## Nb3Te (Pm-3n, cubic)
DFT (r2SCAN) results
orientation-averaged linear CTE (100 K): 5.5 ppm/°C
orientation-averaged linear CTE (200 K): 7.8 ppm/°C
orientation-averaged linear CTE (300 K): 8.3 ppm/°C
orientation-averaged linear CTE (400 K): 8.6 ppm/°C
orientation-averaged linear CTE (500 K): 8.7 ppm/°C
orientation-averaged linear CTE (700 K): 8.8 ppm/°C